First-principles data

Within SOGGA, tetragonal CaRhNiSi$_{2}$ in I$\bar{4}$m2, tetragonal is found to have a density of states within about 0.2 eV of the Fermi level of 0.549 states/eV per atom.